{"compound": "CH3CHCHC adsorbed on Si-terminated HfSi(210) (axes b < c < a)", "method": "rev-vdW-DF2", "remark": "this method missed its lab check", "formation energy (against CH4(g) and H2(g)) [eV]": 3.33}
{"compound": "gaseous BMe2(OAc)", "system": "name: (acetato)dimethylborane", "method": "ωB97M-V//ωB97X-D3(BJ)", "remark": "not checked against measurements; the ion is at best metastable", "anion vertical detachment energy [eV]": 1.01}
{"compound": "otherwise clean, siloxane-terminated (0001) surface of α-quartz SiO2 at an adsorbed HF coverage of 4.9 nm⁻²", "system": "1.44 nm² slab cell", "method": "HSE06//r2SCAN+rVV10", "remark": "a rebuilt layer, which a real surface needn't reach", "highest occupied level of the slab's upper half (relative to vacuum) [eV]": -9.57, "lowest unoccupied level of the slab's upper half (relative to vacuum) [eV]": -1.48}
{"compound": "a-C:H network whose H atomic fraction is 36% (represented by C96H54)", "system": "one triplet O2 molecule", "method": "transition-state theory on PBE0-D3(BJ) on r2SCAN+rVV10 geometries", "remark": "not checked against measurements; the glass is a bond-switching model; the search can miss sites where the gas takes an electron or reacts; may hold only below about 10^5 Pa; uncertain by an order of magnitude or more; a real film may be far more permeable; in some cells a lower path may be missing, or another electronic state may be lower, or the top is approximate, as no saddle converged", "log10 of the permeability in mol/(m s Pa) (dilute gas, 25 °C, median over 5 cells)": -42.0}
{"compound": "amorphous InGaZnO_x (In/Ga/Zn molar ratio 4/2/3)", "system": "In atom (with a share of the trapped electrons; neighbours O at 2.16, 2.18, 2.24, 2.25 and 2.28 Å; nearest metal In at 2.80 Å; 4.8 Å from the defect) at interstitial H (charge -1; as a hydroxyl; nearest metals In at 2.6 Å, In at 2.7 Å, In at 2.8 Å, In at 2.8 Å and Zn at 3.1 Å)", "method": "r2SCAN", "remark": "such values missed their lab check, which had only other elements; a learned potential made the glass; it may ionize in a larger cell; metals trap two of the electrons, and in HSE06 such forms are almost never as stable as charge +1; includes a lasting rearrangement of the glass", "quadrupole coupling C_Q of ¹¹⁵In [MHz]": -124, "field-gradient asymmetry η": 0.46}
{"compound": "gas-phase dissociative ionization e⁻ + SnF4(thf) → SnF4⁺ + THF + 2 e⁻", "system": "thf: tetrahydrofuran", "method": "ωB97M-V//ωB97X-D3(BJ)", "remark": "not checked against measurements", "thermochemical threshold energy at 0 K [eV]": 15.10}
{"compound": "clean amorphous InGaZnO4", "system": "C atom (in CH3; bonded to 3 H, and to Ga of the surface) of the adsorbed product of the step AlMe2* → AlMe* + Me* (earlier: AlMe3 monomer dissociates at its bond to Me), 0.86 nm⁻² coverage", "method": "PBEsol ΔSCF on r2SCAN+rVV10 geometries", "remark": "its lab check passed, but had no case like this; one small patch, and a learned potential made the glass; the product may have lower forms", "core-level C 1s binding energy (from the vacuum level of the adsorbate-free surface, calibrated to one measured line) [eV]": 289.69}
{"compound": "gaseous Ni(C2H4)(CO)", "system": "name: carbonyl(ethylene)nickel", "method": "PBE0-D3(BJ)//ωB97X-D3(BJ)", "remark": "not checked against measurements; the double hybrid and the other functionals disagree", "vertical ionization energy [eV]": 7.32, "adiabatic ionization energy [eV]": 6.97, "adiabatic electron affinity [eV]": 0.50, "anion vertical detachment energy [eV]": 0.73}